Computed values

Formula, Space group, System, Method, Remark, Result
TePI, P3m1, -, SCAN+rVV10, -, average volume per atom 30 Å3/atom
In1 P1 Sr1, P3m1, fixed SrInAs cell, GGA-PBEsol, doubtful, average high-frequency dielectric constant 13.29; long-wavelength index of refraction (isotropic average) 3.645